Calculated properties

crystal & space group & method & remark & result \\
\hline
Re3BeAlSi4 & Imm2 & HSE & - & magnetic moment 0.00 μ_B/atom \\
LiAuS & Cmme & r²SCAN & without LO-TO splitting & highest Γ-point phonon frequency 373 cm^-1 \\
InSeI & R3m & HSE06+D3 & - & calculated band gap E_g 1.14 eV \\
SrSb & P63/mmc & r²SCAN & - & mean atomic volume 37.4 Å^3/atom \\
BiPdNbO5 & Pm & r2SCAN+rVV10 & - & ρ 6.93 g/cm^3; energy above the lowest-energy combination of other phases 143 meV/atom; cohesive energy per atom 5.28 eV atom⁻¹ \\
Cs2TeI2Cl4 & I4/mmm & HSE & - & calculated band gap E_g 2.20 eV \\
BaZnO2 & Cmcm & r2SCAN, averaged at 300 K & - & ⟨m_h*⟩ 1.55 mₑ \\
NbVO5 & Cmcm & r2SCAN+rVV10 & - & electron density-of-states effective mass 1.56 mₑ; electron effective mass in the lightest direction 0.31 mₑ; energy of the next band above the CBM at the same k-point, relative to the CBM 0.03 eV; hole DOS mass 13.95 mₑ; hole effective mass in the lightest direction 1.70 mₑ; energy separation to the next band at the valence band maximum 0.02 eV \\